Computed values

Crystal, Space group, Case, Theory, Result
AlGa4As5(010) slab, Cm, film 8.2 angstroms in thickness, PBE, surface energy 0.58 J/m²
NiFeSi4, R-3m, "Si(Ni)^{0} defect, periodic cell with 24 atoms", PBE, mean outward shift of the defect site's first shell of neighbours 0.115 Å; largest shift of a host atom 0.116 Å